Simulation summary

compound, symmetry, system, method, remark, result
"Si0.5Ge0.5(100), with OH on each dimer's Si and H on its Ge, on alternate sides of the row, after replacing 2.4 OH per nm² by F", -, 1.23 nm² surface cell, rev-vdW-DF2//r2SCAN+rVV10, one random arrangement of the alloy; r2SCAN+rVV10 missed its lab check on level shifts, "modification-induced vacuum level shift, measured against the potential deep inside the slab 0.67 eV"
3C-SiC, -, "point defect Cl_C, 3C polytype, charge +2, spin 1/2, about Td symmetry, nucleus: Si with 3 C at 1.82 Å and 1 Cl at 2.31 Å, with the most spin, mean of 4 alike", HSE06 hybrid DFT, the cell is far too small for this state, N↑ − N↓ in the atom's Voronoi cell 0.051 electrons; atomic s spin population ρs (PAW sphere) 0.002 electrons; p-orbital spin population in the atom's PAW sphere 0.021 electrons; Nd↑ − Nd↓ in the atom's PAW sphere 0.002 electrons
amorphous phase of In-Ga-Zn-O with 3:1:1 cation stoichiometry, -, "O atom (bonded to 3 In; 2.73 Å from the defect) at an O vacancy holding one H (charge -1; as H on metal; the missing O was bonded to 2 In and 2 Zn; nearest metals Ga at 1.6 Å, In at 1.6 Å, Zn at 2.1 Å, Ga at 3.2 Å and Zn at 3.4 Å)", r2SCAN meta-GGA, "such values missed their lab check; a learned potential made the glass; it may ionize in a larger cell; metals trap two of the electrons, and in HSE06 such forms are almost never as stable as charge +1", C_Q (e²qQ/h) of ¹⁷O 6.07 MHz; EFG asymmetry parameter η 0.45
"hydroxylated monoclinic ZrO2(-111), with 4.5 bridging OH per nm²", -, "F atom (bonded to C; one of 6 alike) of intact adsorbed hexafluoroacetylacetone (enol), coverage 0.75 per nm²", HSE06 ΔSCF on r2SCAN+rVV10 geometries, "its lab check passed, but had no case like this; at best metastable, as a reacted form is lower; a bond of the surface opens", "F 1s core-level binding energy (CLBE, from the surface's pre-adsorption vacuum level, aligned to one measured peak) 692.85 eV"
"one Co atom on free-standing monolayer h-BN with a single B vacancy, at 2% biaxial tension", -, at the transition state for passing through, r2SCAN+rVV10, -, distance from the sheet's mid-plane 0.00 Å; Bader charge on the Co atom 1.28 e; site-projected moment of Co (Hirshfeld scheme) 2.79 Bohr magnetons; total spin moment M_tot 4 Bohr magnetons; nearest-neighbour Co–N distance 1.74 Å; E_def of the sheet 0.41 eV
wurtzite AlN, -, "point defect C_i, total magnetic moment 0 μB for q = +2 and 1 μB for q = +1, metastable configuration at q = +2", HISS, one vibration describes it poorly; such values missed their lab check, "S (q = +2, from the q = +1 geometry) 17; effective phonon frequency ħΩ for charge state +2 in the +2/+1 configuration coordinate diagram 92 meV; S (q = +1, from the q = +2 geometry) 16; effective phonon frequency ħΩ for charge state +1 in the +2/+1 configuration coordinate diagram 98 meV"
gas-phase abstraction Rh(Me-amd)(CO)2 + OH → Rh(CH3NC(CH2)NCH3)(CO)2 + H2O, -, "Me-amd: N,N'-dimethylacetamidinate", PBE0-D3(BJ)//ωB97X-D3(BJ), the same calculation in ωB97M-V missed its lab check on activation energies, enthalpic barrier at 298 K from infinitely separated reactants along the doublet reaction path -30.9 kJ mol⁻¹
the aqueous equilibrium [VO2(H2O)4]⁺ + C3H4O4 ⇌ [VO2(C3H4O4)(H2O)3]⁺ + H2O, -, "ligand, in any protonation state: malonate", ωB97M-V/C-PCM//B3LYP-D4 with no outer waters, "not checked against measurements, and ωB97M-V/SMD's mean absolute error on binding constants is 8.1 log units", log10 equilibrium constant (25 °C) -1.1
"one Li atom on free-standing graphene with a single C vacancy, at 2% biaxial tension", -, "where it lands, in a periodic sheet of 71 atoms", r2SCAN+rVV10, -, work function on the side with the atom 4.00 eV
Pt, Fm-3m, Ni on Pt's site at the coherent twin boundary on (111), PBEsol on r2SCAN geometries, not checked against measurements, "segregation energy at the site closest to the fault plane (negative = bound) 0.037 eV; ΔE_seg (most favorable site near the fault, negative = segregation favored) -0.015 eV"
product complex for the gas-phase ligand-exchange reaction Nb(CH3O)5 + Si2H6 → NbH(CH3O)4 + CH3OSiH2SiH3, -, total electron spin 0, ωB97X-D3(BJ), -, ΔS with respect to the free reactants at 298 K and 1 bar -185.3 J/(mol K); r(O–Si) for the extra bond linking the two reactants 2.04 Å; Mayer bond index of the additional O–Si bond joining the two reactants 0.40; Hirshfeld group charge Q of the atoms originating from the first reactant 0.19 e
HfZrO4, Pc, "titanium interstitial migration, an ordered alloy, path: the lowest for long-range travel along one line, charge +2", r2SCAN meta-GGA, depends on the cell's size; a change of spin could lower the barrier; a rival form or path lies close; the supercell may bias an open shell's anisotropy; not checked against measurements, migration barrier at a hydrostatic volumetric strain of -1.5% 2.990 eV; migration barrier at a hydrostatic volumetric strain of +1.5% 2.874 eV; hopping barrier for (001) biaxial strain of -2% 3.065 eV; hopping barrier for (001) biaxial strain of +2% 2.765 eV; migration energy at -1% strain under uniaxial stress along [100] 2.998 eV; migration energy at +1% strain under uniaxial stress along [100] 2.876 eV
gas-phase protolysis Si(CH3)3(N(CH3)2) + HI → SiI(CH3)3 + HN(CH3)2, -, -, r2SCAN-D4//ωB97X-D3(BJ), -, enthalpy of reaction at 298 K -41.5 kJ mol⁻¹
"(Ga, F) co-substituted perovskite SrHfO3 (1 Ga on Hf sites and 1 F on O sites per 8 formula units)", -, "stress-free P1 structure, lowest-energy arrangement identified", r2SCAN+rVV10, not checked against measurements, maximum displacement of oxygen atoms from their ideal sites 0.45 Å; maximum displacement of fluorine atoms from their ideal sites 0.36 Å
Ir(C2H4)2(acac) adsorbed on Ir(211) precovered with 4.4 Al per nm², -, "1.82 nm² cell, acac: acetylacetonate", rev-vdW-DF2, an adsorbed state may be short-lived, net atoms-in-molecules (AIM) charge of the adsorbate -0.92 e; adsorbate-induced work function change -0.74 eV; top harmonic vibrational frequency of the adsorbed species 3114 cm^-1
the third intermediate in the aqueous cleavage of the Si-Si bond of SiH3-SiH3 (a cluster model of silicon) by HF2⁻, -, "3 further explicit waters, etchant at 1 mol/L, associative path; at this point: with the bond broken and a new group on the center", ωB97M-V/SMD//B3LYP-D4, -, central Si atomic charge (IAO) 1.10 e; IAO charge q(Si) of the leaving atom -0.27 e